trigonal K₂Si₄O₉ (space group P3̄), face: (0 0 1); r²SCAN, with faces that PET-OMat relaxed and DFT didn't; formation energy of a 5 nm particle, from slabs that a learned potential alone relaxed -2.758 eV per atom
tetragonal YNbO₄ (space group I4₁/a); BEEF-vdW, with faces that PET-OMat relaxed and DFT didn't; formation energy of a 5 nm particle, from slabs that a learned potential alone relaxed -3.115 eV per atom
orthorhombic LaAsS (space group Pnma); r²SCAN, with faces that PET-OMat relaxed and DFT didn't; formation energy of a 5 nm particle, from slabs that a learned potential alone relaxed -1.789 eV per atom
calcite-type AlBO₃ (space group R3̄c), face: (0 0 1); r²SCAN, with faces that PET-OMat relaxed and DFT didn't; formation energy of a 5 nm particle, from slabs that a learned potential alone relaxed -2.900 eV per atom